First-principles data

When AlScGa6O12 in R-3, no. 148 is calculated with PBE0 (remark: doubtful: it includes the strain energy of another functional's geometry), the energy of mixing from Ga3ScO6 and Ga3AlO6 in the R-3 structure is -8.875 meV/atom.